First-principles data

According to HSE, a sheet of BiSbSeTe2 (parallel bilayer, Te-on-Se stacking) (remark: doubtful) has an electron affinity χ of 4.31 eV.
According to DFT-LDA, a sheet of HfSSe (bilayer, parallel stacking, S over S) (remark: doubtful) has an electron affinity χ of 5.38 eV.
According to r²SCAN+D3(BJ), a sheet of InGaSeTe (double layer, 180° relative rotation, Te facing a hollow of the other layer) (remark: doubtful) has an electron affinity χ of 4.43 eV.
At the PBE+D3(BJ) level, a sheet of ZrSSe (parallel bilayer, S-on-Se stacking) (remark: doubtful) shows an electron affinity χ of 5.32 eV.